NaBa2CuO4 (space group I4/mmm, #139), compare: mixture; RPBE; volume calculated with the RPBE functional: 17.06 Å³/atom; RPBE formation energy: -1.654 eV per atom